Calculated properties

Q: What does HSE06+D3(BJ) give for HfZrS4 (P2/m)?
A: The calculated bandgap energy is 1.4 eV.